Calculated properties

With DFT (r2SCAN), we obtain for CuMgLaGe$_{2}$ (I-4m2, no. 119) an optical absorption per unit volume of a small spherical particle in water between 400 and 700 nm of 13 μm²/μm³ and an optical absorption per unit volume of a small spherical particle in water between 700 and 1350 nm of 5.9 μm²/μm³.
With DFT (r2SCAN), we obtain for GaCaSr (Pnma, no. 62) an optical absorption per unit volume of a small spherical particle in water between 400 and 700 nm of 45 μm²/μm³ and an optical absorption per unit volume of a small spherical particle in water between 700 and 1350 nm of 6.6 μm²/μm³.
With DFT (r2SCAN), we obtain for Al$_{3}$Ca$_{4}$Ge (Pmm2, no. 25) an optical absorption per unit volume of a small spherical particle in water between 400 and 700 nm of 23 μm²/μm³ and an optical absorption per unit volume of a small spherical particle in water between 700 and 1350 nm of 7.3 μm²/μm³.
With DFT (r2SCAN), we obtain for YbYAgS3 (C2/m) an optical absorption per unit volume of a small spherical particle in water between 400 and 700 nm of 3.3 μm²/μm³ and an optical absorption per unit volume of a small spherical particle in water between 700 and 1350 nm of 4.0 μm²/μm³.
Calculations on SnAu$_{2}$Mg (Pm, no. 6) with DFT (r2SCAN) yield an optical absorption per unit volume of a small spherical particle in water between 400 and 700 nm of 13 μm²/μm³ and an optical absorption per unit volume of a small spherical particle in water between 700 and 1350 nm of 2.5 μm²/μm³.
Calculations on ZnNi$_{5}$ (P-62m, no. 189) with DFT (r2SCAN) yield an optical absorption per unit volume of a small spherical particle in water between 400 and 700 nm of 18 μm²/μm³ and an optical absorption per unit volume of a small spherical particle in water between 700 and 1350 nm of 3.7 μm²/μm³.
With DFT (r2SCAN), we obtain for Rh$_{7}$Ca$_{4}$Sb$_{6}$ (Im-3m, no. 229) an optical absorption per unit volume of a small spherical particle in water between 400 and 700 nm of 20 μm²/μm³ and an optical absorption per unit volume of a small spherical particle in water between 700 and 1350 nm of 5.0 μm²/μm³.
With DFT (r2SCAN), we obtain for Pt$_{5}$LaSi$_{3}$ (Cmcm, no. 63) an optical absorption per unit volume of a small spherical particle in water between 400 and 700 nm of 15 μm²/μm³ and an optical absorption per unit volume of a small spherical particle in water between 700 and 1350 nm of 5.7 μm²/μm³.
Calculations on InZnPd$_{2}$ (P4/mmm, no. 123) with DFT (r2SCAN) yield an optical absorption per unit volume of a small spherical particle in water between 400 and 700 nm of 30 μm²/μm³ and an optical absorption per unit volume of a small spherical particle in water between 700 and 1350 nm of 3.1 μm²/μm³.
Calculations on ordered InTe$_{0.5}$Se$_{0.5}$ (I4$_{1}$/amd, no. 141) with r2SCAN+rVV10 yield an optical absorption per unit volume of a small spherical particle in water between 400 and 700 nm of 9.4 μm²/μm³ and an optical absorption per unit volume of a small spherical particle in water between 700 and 1350 nm of 18 μm²/μm³.
Calculations on Ca6Pd5Pt (Cmmm) with DFT (r2SCAN) yield an optical absorption per unit volume of a small spherical particle in water between 400 and 700 nm of 37 μm²/μm³ and an optical absorption per unit volume of a small spherical particle in water between 700 and 1350 nm of 3.8 μm²/μm³.
Calculations on Sn$_{3}$Au$_{2}$Sr$_{3}$ (Cmcm, no. 63) with DFT (r2SCAN) yield an optical absorption per unit volume of a small spherical particle in water between 400 and 700 nm of 16 μm²/μm³ and an optical absorption per unit volume of a small spherical particle in water between 700 and 1350 nm of 6.3 μm²/μm³.
Calculations on SnIr$_{2}$Si$_{2}$ (I4/mmm, no. 139) with DFT (r2SCAN) yield an optical absorption per unit volume of a small spherical particle in water between 400 and 700 nm of 17 μm²/μm³ and an optical absorption per unit volume of a small spherical particle in water between 700 and 1350 nm of 5.3 μm²/μm³.
With DFT (r2SCAN), we obtain for V4Ru3Ir (Pmmm) an optical absorption per unit volume of a small spherical particle in water between 400 and 700 nm of 7.8 μm²/μm³ and an optical absorption per unit volume of a small spherical particle in water between 700 and 1350 nm of 4.4 μm²/μm³.
Calculations on RuRh3Pt4 (C2/m) with DFT (r2SCAN) yield an optical absorption per unit volume of a small spherical particle in water between 400 and 700 nm of 7.2 μm²/μm³ and an optical absorption per unit volume of a small spherical particle in water between 700 and 1350 nm of 1.4 μm²/μm³.
With DFT (r2SCAN), we obtain for MnTaZr$_{2}$ (P4mm, no. 99) an optical absorption per unit volume of a small spherical particle in water between 400 and 700 nm of 11 μm²/μm³ and an optical absorption per unit volume of a small spherical particle in water between 700 and 1350 nm of 4.1 μm²/μm³.